Calculated properties

## hexagonal Ti₂SiN in P6₃/mmc, No. 194, compare: mixture
RPBE against the same mixture relaxed again results
ΔE_RPBE vs. competing-phase mixture: 30 meV per atom